DFT results

## thenardite-type cadmium orthosilicate
PET-MAD-S 1.6 (machine-learned potential) results
volume: 12.5 Å3/atom

## Ba2Sc2P2O (I4/mmm)
SevenNet-l3i5 (machine-learned potential) results
volume: 27.2 Å3/atom